DFT results

Compound; Space group; Method; Lattice parameter a [Å]; c-axis length [Å]; Calculated density [g/cm^3]; Mean NN distance [Å]; expt.
SnO2; P6222; DFT (PBE); 6.032; 6.651; 3.583; 1.951; SnO2 (tetragonal, P42/mnm): density 7 g/cm³